Calculated properties

Task: estimate the HISS+SOC result for a (100) film of AgZn2GaS4 (about 11 Å thick ({110} on the underlying tetragonal axes), with Se for the outermost S).
Answer: calculated minimum direct energy gap 2.775 eV

Q: What does vdW-DF2 give for the Ir3Si(101) surface (space group I4/mcm, #140) (film thickness 4.4 Å)?
A: The E_vac − EF is 5.17 eV.

Task: estimate the optPBE-vdW result for In-site Sn (site 1 of 2) in In3Te4 (space group R-3m, #166) (substitution level 1/12) (remark: doubtful).
Answer: energy of substitution 0.10 eV

Q: What does TM give for a neutral C monovacancy in YFeC (space group P42/mmc, #131) (24-atom simulation cell, with respect to the elemental phases) (remark: doubtful: it includes the strain energy of another functional's geometry)?
A: The E_form is 1.60 eV.

Task: estimate the r2SCAN result for Y5Cd (space group P4/mmm).
Answer: incompressibility 41 GPa

Task: estimate the r2SCAN result for the Pt4Pd5Zn(110) surface (space group Pmmm, #47) (film thickness 9.0 Å).
Answer: surface energy γ 1.56 J/m²

Task: estimate the PET-MAD-S 1.6 (machine-learned potential) result for K2C4N4IBr (space group C2/m, #12).
Answer: enthalpy of formation -0.03 eV/atom

Q: What does MS-B86bl give for C-site S in cubic NbC (substitution level 1/27)?
A: The density of states N(E) averaged over approximately EF ± 0.4 eV is 0.364 states/eV per atom.

Task: estimate the HSE06 result for the BeGeN2(100) surface (space group Pna21, #33) (film thickness 5.1 Å).
Answer: valence band maximum below the vacuum level 6.28 eV

Task: estimate the r2SCAN result for Zn substituting for Tl in PdAgTl2Cl6 (space group Fm-3m) (1 in 8).
Answer: a-axis length 9.991 Å, ⟨dNN⟩ (dopant site, 12-fold coordination) 3.500 Å and change in cell volume per atom -0.573 %

Task: estimate the r2SCAN result for the Zr2VC(11-20) surface (space group P63/mmc, #194) (film thickness 6.4 Å) (remark: doubtful).
Answer: surface energy γ 1.64 J/m²

Task: estimate the optPBE-vdW result for a neutral Zn monovacancy in La3ZnO (space group Imma, #74) (30-atom simulation cell, with respect to the elemental phases) (remark: doubtful: it includes the strain energy of another functional's geometry).
Answer: E_form 1.77 eV